Simulation summary

According to transition-state theory on rev-vdW-DF2//r2SCAN+rVV10 (no better than guessing on published processes), the initial uptake of dichlorobis(cyclopentadienyl)hafnium after the inhibitor (dimethylamino)trimethylsilane (100 Pa; a full layer wherever it stays) on clean W(110) vs. a-Si3N4 bearing 4.3 NH2/nm² and 4.3 NH/nm² (under 10 Pa of precursor) (remark: this method missed its lab check on sticking probabilities; first steps on ideal surfaces, not a film's selectivity; one patch of a glass that a learned potential made; the reference surface relaxed to a lower form; the slab has a lower form; this approach missed its lab check on selectivity; uptake on W(110) is rough) has a log10 of the uptake rate on W(110) over that on Si3N4 (150 °C) of -1.2, a log10 of the uptake rate on W(110) over that on Si3N4 (250 °C) of -1.2 and a log10 of the uptake rate on W(110) over that on Si3N4 (350 °C) of -1.0.